Computed values

formula & space group & method & tuned SR EXX fraction [%] & WF spread Ω for the orbital used to tune the hybrid [Å²] \\
\hline
orthorhombic bismuth trifluoride & - & an optimally tuned hybrid (PBE-based) & 35.7 & 0.59 \\
triclinic K2GeSe3 & P-1 & an optimally tuned hybrid (PBE-based) & 37.8 & 2.28 \\
orthorhombic Ag3AsSe4 & Pmn2_1 & an optimally tuned hybrid (PBE-based) & 27.4 & 2.44 \\
NaGaSi2O6 & C2/c & an optimally tuned hybrid (PBE-based) & 34.0 & 0.88 \\
CuAu2NbTe4 & P-42m & an optimally tuned hybrid (PBE-based) & 22.3 & 3.35 \\